First-principles data

1. rhombohedral Pb2In3GaO8 [R-3m]: DFT-r2SCAN conduction-band effective mass 0.76 mₑ
2. monoclinic CoCu7 [P21/m]: DFT-r2SCAN (remark: doubtful) bulk modulus 164 GPa
3. trigonal Pb5CdSe3Te3 [P3m1], Sb atom occupying a Te lattice site (site 3 of 3), 1 of 12 replaced: DFT-HSE06 (remark: doubtful: it includes the strain energy of another functional's geometry) substitution energy 1.6 eV
4. tetragonal MnRuSe2 [P-4m2], two-dimensional (2D) nanosheet, N = 2 layers: rVV10 DOS near EF (about ±0.2 eV) 0.552 states/eV per atom, spin polarization near EF -6.03 %, largest local magnetic moment (spin contribution) 2.640 μ_B
5. monoclinic Ba2Pt6SnGe [C2/m], neutral native Pt interstitial, supercell size: 30 atoms: DFT-r2SCAN DOS near EF (about ±0.4 eV) 0.355 states/eV per atom
6. trigonal Mo2V2S3Te5 [P3m1], neutral Te on the S site (site 3 of 3), supercell size: 36 atoms: r2SCAN+rVV10 DOS near EF (about ±0.4 eV) 0.235 states/eV per atom, spin polarization near EF 12.53 %, total spin magnetic moment of the cell 5.955 μ_B, largest local magnetic moment (spin contribution) 1.206 μ_B
7. hexagonal SrAuAg [P-6m2]: DFT (LDA) ΔEf -0.5 eV/atom
8. Ba2CuO3 [Immm], P substituting for Cu, 20% P: r2SCAN+SOC (remark: doubtful: the average over energy may be far from the value at the Fermi level itself, and can even change the other way) DOS near EF (about ±0.4 eV) 0.126 states/eV per atom
9. orthorhombic TaPd6Cu5 [Cmmm]: vdW-DF3-opt1 DOS near EF (about ±0.4 eV) 0.358 states/eV per atom
10. monoclinic HfZrGa2 [Cc], Si atom occupying a Ga lattice site (next to 2 Ga, 3 Hf and 4 Zr), 1 of 16 replaced: DFT-PBEsol substitution energy -0.8 eV
11. tetragonal Mg2Hf2Ti [I4/mmm]: DFT (LDA) DOS near EF (about ±0.2 eV) 0.720 states/eV per atom
12. monoclinic Sc3InAl2N6 [Pm], Pb atom occupying a Sc lattice site (site 2 of 3), 1 of 12 replaced: LC-ωPBE (remark: doubtful) computed maximum gap around the Fermi energy 5.354 eV